Computed values

We ran r2SCAN with semicore states on an O atom (bonded to 2 In and 1 Ga at 1.80 to 2.14 Å) in amorphous In-Ga-Zn-O (In:Ga:Zn = 2:3:1) (defect-free, quenched sample 6) (remark: such values missed their lab check; a learned potential made the glass) and found that its quadrupole coupling C_Q of ¹⁷O is 4.91 MHz. When an O atom (bonded to 1 In, 1 Ga and 2 Zn; 2.24 Å from the defect) at interstitial H (charge -1; as H on metal; nearest metals Zn at 1.6 Å, In at 1.9 Å, Zn at 2.4 Å, Zn at 2.5 Å and Ga at 2.9 Å) in amorphous In-Ga-Zn-O (In:Ga:Zn = 2:1:3) is calculated with r2SCAN (remark: such values missed their lab check; a learned potential made the glass; usually not the lowest form at this charge), the quadrupole coupling C_Q of ¹⁷O is 1.37 MHz and the field-gradient asymmetry η is 0.80. When an O atom (bonded to 3 In at 2.04 to 2.09 Å) in amorphous InZnO_x (In/Zn = 5/1) (defect-free, quenched sample 5) is calculated with r2SCAN with semicore states (remark: such values missed their lab check; a learned potential made the glass), the quadrupole coupling C_Q of ¹⁷O is 5.15 MHz. When an O atom (bonded to 2 In and 1 Ga; 1.71 Å from the defect) at interstitial H (charge -1; as a hydroxyl; nearest metals Ga at 2.3 Å, Ga at 2.5 Å, In at 2.5 Å, Ga at 2.9 Å and In at 3.0 Å) in amorphous InGaO_x (In/Ga = 1/2) is calculated with r2SCAN (remark: such values missed their lab check; a learned potential made the glass; metals trap two of the electrons, and in HSE06 such forms are almost never as stable as charge +1; includes a lasting rearrangement of the glass), the quadrupole coupling C_Q of ¹⁷O is -3.26 MHz and the field-gradient asymmetry η is 0.63. We ran LAK on r2SCAN geometries on an O atom (bonded to 2 Ga and 1 Zn; 2.99 Å from the defect) at an O vacancy (charge 0; the missing O was bonded to 2 Ga and 2 Zn; nearest metals Ga at 1.6 Å, Ga at 1.8 Å, Zn at 2.5 Å, Zn at 2.6 Å and Zn at 2.8 Å) in amorphous GaZnO_x (Ga/Zn = 2/1) (remark: such values missed their lab check; a learned potential made the glass) and found that its quadrupole coupling C_Q of ¹⁷O is 5.38 MHz. We ran r2SCAN on an O atom (bonded to 1 Ga and 2 Zn; 2.46 Å from the defect) at an O vacancy holding one H (charge -1; as H on metal; the missing O was bonded to 1 In, 1 Ga and 2 Zn; nearest metals Zn at 1.5 Å, Ga at 1.7 Å, Zn at 2.0 Å, In at 2.6 Å and Ga at 3.5 Å) in amorphous In-Ga-Zn oxide (In:Ga:Zn = 1:3:6) (remark: such values missed their lab check; a learned potential made the glass; metals trap two of the electrons, and in HSE06 such forms are almost never as stable as charge +1) and found that its quadrupole coupling C_Q of ¹⁷O is 6.05 MHz and its field-gradient asymmetry η is 0.34. When an O atom (bonded to 1 In, 1 Ga and 2 Zn; 2.74 Å from the defect) at an O vacancy with one H 2.2 Å away (charge -1; as H on metal; the missing O was bonded to 1 In and 2 Ga; the metals nearest to the vacant site are Ga at 1.0 Å, Ga at 1.8 Å, In at 2.7 Å, In at 3.0 Å and Zn at 3.4 Å) in amorphous In-Ga-Zn-O (In:Ga:Zn = 2:1:1) is calculated with r2SCAN (remark: such values missed their lab check; a learned potential made the glass; metals trap two of the electrons, and in HSE06 such forms are almost never as stable as charge +1), the quadrupole coupling C_Q of ¹⁷O is 3.15 MHz and the field-gradient asymmetry η is 0.25. We ran r2SCAN on an O atom (bonded to 2 In and 1 Ga; 2.87 Å from the defect) at interstitial H (charge -1; as H on metal; nearest metals In at 1.9 Å, In at 2.2 Å, Ga at 2.9 Å, Zn at 2.9 Å and In at 3.1 Å) in amorphous In-Ga-Zn-O (In:Ga:Zn = 10:1:1) (remark: such values missed their lab check; a learned potential made the glass; usually not the lowest form at this charge) and found that its quadrupole coupling C_Q of ¹⁷O is 5.34 MHz and its field-gradient asymmetry η is 0.34. When an O atom (bonded to 3 Ga at 1.83 to 1.96 Å) in amorphous In-Ga-Zn oxide (In:Ga:Zn = 1:4:1) (defect-free, quenched sample 4) is calculated with r2SCAN with semicore states (remark: such values missed their lab check; a learned potential made the glass), the quadrupole coupling C_Q of ¹⁷O is 6.48 MHz. When an O atom (bonded to 2 In and 1 Zn; 3.37 Å from the defect) at an O vacancy with one H 4.6 Å away (charge -1; as H on metal; the missing O was bonded to 3 In and 1 Zn; the metals nearest to the vacant site are In at 1.7 Å, In at 2.3 Å, In at 2.5 Å, In at 2.5 Å and Zn at 3.5 Å) in amorphous InZnO_x (In/Zn = 1/1) is calculated with HSE06 on r2SCAN geometries (remark: such values missed their lab check; a learned potential made the glass; it may ionize in a larger cell; metals trap two of the electrons, and in HSE06 such forms are almost never as stable as charge +1), the quadrupole coupling C_Q of ¹⁷O is 4.19 MHz. When an O atom (bonded to 3 Zn; 3.08 Å from the defect) at an O vacancy holding one H (charge +1; as H on metal; the missing O was bonded to 2 Ga and 1 Zn; nearest metals Ga at 1.8 Å, Zn at 2.0 Å, Ga at 2.8 Å, Ga at 3.5 Å and Ga at 3.6 Å) in amorphous GaZnO_x (Ga/Zn = 1/1) is calculated with LAK on r2SCAN geometries (remark: such values missed their lab check; a learned potential made the glass), the quadrupole coupling C_Q of ¹⁷O is 2.94 MHz. We ran HSE06 on r2SCAN geometries on an O atom (bonded to 3 Ga; 2.44 Å from the defect) at an O vacancy (charge 0; the missing O was bonded to 1 Ga and 3 Zn; nearest metals Zn at 1.2 Å, Ga at 1.4 Å, Zn at 3.0 Å, Zn at 3.2 Å and Ga at 3.2 Å) in amorphous In-Ga-Zn-O (In:Ga:Zn = 1:3:2) (remark: such values missed their lab check; a learned potential made the glass; includes a lasting rearrangement of the glass) and found that its quadrupole coupling C_Q of ¹⁷O is 4.90 MHz. When an O atom (bonded to 3 Ga; 3.76 Å from the defect) at an O vacancy holding one H (charge +1; as H on metal; the missing O was bonded to 1 In and 2 Ga; nearest metals Ga at 1.9 Å, In at 2.3 Å, Ga at 2.8 Å, In at 3.5 Å and In at 3.6 Å) in amorphous InGaO_x (In/Ga = 1/1) is calculated with LAK on r2SCAN geometries (remark: such values missed their lab check; a learned potential made the glass), the quadrupole coupling C_Q of ¹⁷O is 4.51 MHz. When an O atom (bonded to 3 Ga at 1.85 to 1.94 Å) in amorphous GaZnO_x (Ga/Zn = 5/1) (defect-free, quenched sample 4) is calculated with LAK on r2SCAN geometries (remark: such values missed their lab check; a learned potential made the glass), the quadrupole coupling C_Q of ¹⁷O is 6.31 MHz. When an O atom (bonded to 4 Zn; 3.24 Å from the defect) at an O vacancy (charge +2; the missing O was bonded to 1 Ga and 3 Zn; nearest metals Zn at 2.2 Å, Zn at 2.4 Å, Zn at 2.8 Å, Ga at 2.9 Å and Ga at 3.1 Å) in amorphous Ga-Zn oxide (Ga:Zn = 1:5) is calculated with r2SCAN (remark: such values missed their lab check; a learned potential made the glass; includes a lasting rearrangement of the glass), the quadrupole coupling C_Q of ¹⁷O is 1.89 MHz and the field-gradient asymmetry η is 0.20. We ran HSE06 on r2SCAN geometries on an O atom (bonded to 1 In, 1 Ga and 1 Zn; 3.74 Å from the defect) at interstitial H (charge +1; as a hydroxyl; nearest metals Ga at 2.4 Å, Zn at 2.6 Å, Ga at 2.7 Å, Ga at 3.3 Å and In at 3.4 Å) in amorphous In-Ga-Zn-O (In:Ga:Zn = 1:2:1) (remark: such values missed their lab check; a learned potential made the glass) and found that its quadrupole coupling C_Q of ¹⁷O is 4.96 MHz. When an O atom (bonded to 2 Ga and 1 Zn; 2.70 Å from the defect) at interstitial H (charge -1; as H on metal; nearest metals Ga at 1.7 Å, Ga at 1.9 Å, Ga at 2.8 Å, Ga at 2.9 Å and In at 3.3 Å) in amorphous In-Ga-Zn oxide (In:Ga:Zn = 3:2:1) is calculated with r2SCAN (remark: such values missed their lab check; a learned potential made the glass; usually not the lowest form at this charge), the quadrupole coupling C_Q of ¹⁷O is 5.60 MHz and the field-gradient asymmetry η is 0.19. When an O atom (bonded to 3 In and 1 Ga at 1.87 to 2.35 Å) in amorphous In-Ga-Zn-O (In:Ga:Zn = 3:1:1) (defect-free, quenched sample 7) is calculated with LAK on r2SCAN geometries (remark: such values missed their lab check; a learned potential made the glass), the quadrupole coupling C_Q of ¹⁷O is 3.14 MHz. We ran HSE06 on r2SCAN geometries on an O atom (bonded to 3 In and 1 Ga; to 1 In and 2 Ga without the defect; 1.79 Å from the defect) at an O vacancy (charge +2; the missing O was bonded to 2 In and 1 Ga; nearest metals Ga at 2.3 Å, In at 2.5 Å, In at 2.5 Å, Ga at 2.6 Å and In at 2.9 Å) in amorphous In-Ga oxide (In:Ga = 3:1) (remark: such values missed their lab check; a learned potential made the glass) and found that its quadrupole coupling C_Q of ¹⁷O is 3.41 MHz. When an O atom (neighbours Zn at 1.87 Å (which has 4 O), Zn at 1.90 Å (4 O), Zn at 1.92 Å (4 O); 3.44 Å from the defect) at an O vacancy holding one H (charge -1; as H on metal; the missing O was bonded to 3 In; nearest metals In at 1.8 Å, In at 2.0 Å, In at 3.0 Å, In at 3.5 Å and Zn at 3.5 Å) in amorphous InZnO_x (In/Zn = 2/1) is calculated with r2SCAN (remark: such values missed their lab check; a learned potential made the glass; it may ionize in a larger cell; metals trap two of the electrons, and in HSE06 such forms are almost never as stable as charge +1; includes a lasting rearrangement of the glass), the quadrupole coupling C_Q of ¹⁷O is 4.45 MHz and the field-gradient asymmetry η is 0.63. When an O atom (bonded to 1 In and 2 Ga; 3.02 Å from the defect) at an O vacancy (charge 0; the missing O was bonded to 2 Ga and 1 Zn; nearest metals Ga at 1.5 Å, Ga at 1.7 Å, Zn at 2.0 Å, Zn at 3.5 Å and Ga at 3.6 Å) in amorphous In-Ga-Zn-O (In:Ga:Zn = 1:1:2) is calculated with LAK on r2SCAN geometries (remark: such values missed their lab check; a learned potential made the glass), the quadrupole coupling C_Q of ¹⁷O is 4.78 MHz. We ran LAK on r2SCAN geometries on an O atom (bonded to 4 Zn at 1.93 to 2.04 Å) in amorphous Ga-Zn oxide (Ga:Zn = 1:2) (defect-free, quenched sample 5) (remark: such values missed their lab check; a learned potential made the glass) and found that its quadrupole coupling C_Q of ¹⁷O is 3.22 MHz. When an O atom (bonded to 2 In and 2 Zn; 3.86 Å from the defect) at interstitial H (charge -1; as a hydroxyl; nearest metals Zn at 2.2 Å, Zn at 2.4 Å, Zn at 2.5 Å, In at 2.7 Å and In at 2.7 Å) in amorphous InZnO_x (In/Zn = 1/2) is calculated with LAK on r2SCAN geometries (remark: such values missed their lab check; a learned potential made the glass; metals trap two of the electrons, and in HSE06 such forms are almost never as stable as charge +1; includes a lasting rearrangement of the glass), the quadrupole coupling C_Q of ¹⁷O is 1.76 MHz. We ran LAK on r2SCAN geometries on an O atom (bonded to 4 Zn at 1.91 to 2.01 Å) in amorphous InZnO_x (In/Zn = 1/3) (defect-free, quenched sample 7) (remark: such values missed their lab check; a learned potential made the glass) and found that its quadrupole coupling C_Q of ¹⁷O is -1.98 MHz. When an O atom (bonded to 4 In; 2.75 Å from the defect) at an O vacancy (charge +2; the missing O was bonded to 4 In; nearest metals In at 2.3 Å, In at 2.4 Å, In at 2.5 Å, In at 2.6 Å and Ga at 3.5 Å) in amorphous In-Ga-Zn-O (In:Ga:Zn = 3:1:2) is calculated with r2SCAN (remark: such values missed their lab check; a learned potential made the glass), the quadrupole coupling C_Q of ¹⁷O is -1.94 MHz and the field-gradient asymmetry η is 0.87. When an O atom (neighbours Zn at 1.92 Å (which has 4 O), Zn at 1.97 Å (4 O), Zn at 2.03 Å (3 O), Zn at 2.04 Å (4 O); 3.44 Å from the defect) at an O vacancy (charge 0; the missing O was bonded to 4 Zn; nearest metals Zn at 1.6 Å, Zn at 1.9 Å, Zn at 1.9 Å, Zn at 3.0 Å and In at 3.6 Å) in amorphous In-Ga-Zn-O (In:Ga:Zn = 1:1:4) is calculated with r2SCAN (remark: such values missed their lab check; a learned potential made the glass; the sign means little, as η is near 1), the quadrupole coupling C_Q of ¹⁷O is -1.03 MHz and the field-gradient asymmetry η is 0.91. We ran LAK on r2SCAN geometries on an O atom (bonded to 2 In, 1 Ga and 1 Zn; 2.84 Å from the defect) at an O vacancy holding two H (charge 0; as two H on metals; the missing O was bonded to 3 In and 1 Zn; nearest metals In at 2.0 Å, Zn at 2.1 Å, In at 2.2 Å, In at 2.3 Å and Zn at 3.6 Å) in amorphous In-Ga-Zn-O (In:Ga:Zn = 2:1:2) (remark: such values missed their lab check; a learned potential made the glass) and found that its quadrupole coupling C_Q of ¹⁷O is -3.44 MHz. We ran r2SCAN with semicore states on an O atom (bonded to 1 In and 2 Zn at 1.91 to 2.02 Å) in amorphous InZnO_x (In/Zn = 1/5) (defect-free, quenched sample 6) (remark: such values missed their lab check; a learned potential made the glass) and found that its quadrupole coupling C_Q of ¹⁷O is 4.53 MHz. When an O atom (bonded to 1 In and 2 Ga; 3.34 Å from the defect) at interstitial H (charge +1; as a hydroxyl; nearest metals Ga at 2.4 Å, Ga at 2.6 Å, Ga at 2.9 Å, Ga at 2.9 Å and In at 3.1 Å) in amorphous InGaO_x (In/Ga = 1/5) is calculated with r2SCAN (remark: such values missed their lab check; a learned potential made the glass; includes a lasting rearrangement of the glass), the quadrupole coupling C_Q of ¹⁷O is -3.91 MHz and the field-gradient asymmetry η is 0.63. When an O atom (bonded to 2 Ga and 1 Zn; 3.34 Å from the defect) at interstitial H (charge +1; as a hydroxyl; nearest metals Zn at 2.3 Å, Zn at 2.5 Å, Ga at 2.7 Å, Ga at 3.0 Å and In at 3.0 Å) in a-InGaZnO<sub>4</sub> model prepared by cooling at 270 K/ps is calculated with HSE06 on r2SCAN geometries (remark: such values missed their lab check; a learned potential made the glass), the quadrupole coupling C_Q of ¹⁷O is 5.16 MHz. When an O atom (bonded to 2 In and 1 Ga; 3.10 Å from the defect) at an O vacancy (charge 0; the missing O was bonded to 3 In and 1 Zn; nearest metals In at 1.9 Å, In at 2.2 Å, Zn at 2.5 Å, In at 2.6 Å and Ga at 3.2 Å) in amorphous In-Ga-Zn-O (In:Ga:Zn = 4:1:1) is calculated with r2SCAN (remark: such values missed their lab check; a learned potential made the glass), the quadrupole coupling C_Q of ¹⁷O is 3.77 MHz and the field-gradient asymmetry η is 0.33. When an O atom (bonded to 3 In at 2.06 to 2.35 Å) in In<sub>2</sub>O<sub>3</sub> (amorphous) (defect-free, quenched sample 5) is calculated with LAK on r2SCAN geometries (remark: such values missed their lab check; a learned potential made the glass), the quadrupole coupling C_Q of ¹⁷O is 4.44 MHz.